DFT results

HSE gives Nb9AsO25 in P4/n (+1.5% uniaxial strain along [110]) a cell parameter along the c axis of 3.797 Å, a ρ of 4.599 g cm⁻³, a ⟨d_NN⟩ of 1.822 Å, a distance from niobium to the closest atom in its first coordination shell of 1.767 Å, a longest Nb bond length in the first coordination shell of 2.357 Å and an average lateral strain of -0.347 %. DFT-LDA predicts that GaNiPdAg in Pmmm, orthorhombic (remark: doubtful) has a mean Fermi speed of 3.681 10⁵ m/s. DFT-LDA gives BiInCsH in P3m1, trigonal a formation enthalpy of -0.32 eV atom⁻¹. GGA-PBEsol predicts that MnBeS₂ in I-42d, tetragonal has an average electron effective mass of 2.48 m_e.